Ca5Si3/Si(100), with segregated N / r2SCAN with HSE06 band edges (remark: this method failed its lab check) / electron barrier: 0.76 eV / hole barrier: 0.36 eV